First-principles data

r²SCAN+U predicts that NiMoO(PO4)2 in #62 has a field gradient Vzz (Ni) of 10.3 ×10²¹ V/m², a field gradient's asymmetry (Ni) of 0.79, a quadrupole coupling size (Ni) of 40.5 MHz, a highest NQR line (Ni) of 22.3 MHz, a field gradient Vzz (Mo) of -14.3 ×10²¹ V/m² and a field gradient's asymmetry (Mo) of 0.26.

r²SCAN+U predicts that BaCrF5 in #19 has a field gradient Vzz (Ba) of -3.64 ×10²¹ V/m², a field gradient's asymmetry (Ba) of 0.49, a quadrupole coupling size (Ba) of 20.7 MHz, a highest NQR line (Ba) of 10.8 MHz, a field gradient Vzz (Cr) of -2.49 ×10²¹ V/m² and a field gradient's asymmetry (Cr) of 0.13.

DFT-r2SCAN predicts that Ag2SnF6 in #14 has a field gradient Vzz (Ag) of 3.33 ×10²¹ V/m², a field gradient's asymmetry (Ag) of 0.30, a field gradient Vzz (Sn) of 2.52 ×10²¹ V/m² and a field gradient's asymmetry (Sn) of 0.24.

DFT-r2SCAN predicts that HfTi2GaC in #123 has a field gradient Vzz (C) of 0.51 ×10²¹ V/m² and a field gradient's asymmetry (C) of 0.00.

DFT-r2SCAN predicts that YAuGa3 in I4mm has a field gradient Vzz (Y) of 5.19 ×10²¹ V/m² and a field gradient's asymmetry (Y) of 0.00.

r²SCAN+rVV10 gives KMgSb in #129 a field gradient Vzz (K) of 0.33 ×10²¹ V/m², a field gradient's asymmetry (K) of 0.00, a quadrupole coupling size (K) of 0.480 MHz, a highest NQR line (K) of 0.240 MHz, a field gradient Vzz (Mg) of 0.23 ×10²¹ V/m² and a field gradient's asymmetry (Mg) of 0.00.

DFT-r2SCAN gives La8Sn5Te in #82 a field gradient Vzz (Te) of 7.65 ×10²¹ V/m² and a field gradient's asymmetry (Te) of 0.00.

DFT-r2SCAN predicts that La6Mg3Zn in P21/m has a field gradient Vzz (Zn) of 0.96 ×10²¹ V/m², a field gradient's asymmetry (Zn) of 0.08, a quadrupole coupling size (Zn) of 2.83 MHz and a highest NQR line (Zn) of 0.847 MHz.

DFT-r2SCAN predicts that Ra2SrReO6 in #148 has a field gradient Vzz (Ra) of -2.48 ×10²¹ V/m², a field gradient's asymmetry (Ra) of 0.00, a field gradient Vzz (Sr) of 0.32 ×10²¹ V/m², a field gradient's asymmetry (Sr) of 0.00, a quadrupole coupling size (Sr) of 2.35 MHz and a highest NQR line (Sr) of 0.392 MHz.

DFT-r2SCAN gives RhCuAuIn in Pmmm a field gradient Vzz (Rh) of -5.39 ×10²¹ V/m², a field gradient's asymmetry (Rh) of 0.31, a field gradient Vzz (Cu) of -3.05 ×10²¹ V/m², a field gradient's asymmetry (Cu) of 0.99, a quadrupole coupling size (Cu) of 16.2 MHz and a highest NQR line (Cu) of 9.32 MHz.

r²SCAN+rVV10 predicts that AgBi2CuSe4 in #31 has a field gradient Vzz (Cu) of 2.66 ×10²¹ V/m², a field gradient's asymmetry (Cu) of 0.35, a quadrupole coupling size (Cu) of 14.2 MHz and a highest NQR line (Cu) of 7.23 MHz.

DFT-r2SCAN gives La2Pt3AuAs4 in #115 a field gradient Vzz (La) of -3.47 ×10²¹ V/m², a field gradient's asymmetry (La) of 0.59, a quadrupole coupling size (La) of 17.3 MHz and a highest NQR line (La) of 3.57 MHz.

DFT-r2SCAN gives LaYPt4Sn2 in #187 a field gradient Vzz (Sn) of 15.7 ×10²¹ V/m² and a field gradient's asymmetry (Sn) of 0.00.

DFT-r2SCAN predicts that NpFeC2 in Amm2 has a field gradient Vzz (Fe) of 8.74 ×10²¹ V/m², a field gradient's asymmetry (Fe) of 0.69, a field gradient Vzz (C) of 1.72 ×10²¹ V/m² and a field gradient's asymmetry (C) of 0.92.

r²SCAN+rVV10 predicts that C7H14N4OS in #2 has a field gradient Vzz (O) of 19.8 ×10²¹ V/m², a field gradient's asymmetry (O) of 0.60, a quadrupole coupling size (O) of 12.3 MHz, a highest NQR line (O) of 3.47 MHz, a field gradient Vzz (S) of 20.6 ×10²¹ V/m² and a field gradient's asymmetry (S) of 0.71.

r²SCAN+rVV10 gives Ba6NiPd2 in #12 a field gradient Vzz (Ni) of -0.42 ×10²¹ V/m², a field gradient's asymmetry (Ni) of 0.08, a quadrupole coupling size (Ni) of 1.66 MHz, a highest NQR line (Ni) of 0.833 MHz, a field gradient Vzz (Pd) of -1.31 ×10²¹ V/m² and a field gradient's asymmetry (Pd) of 0.11.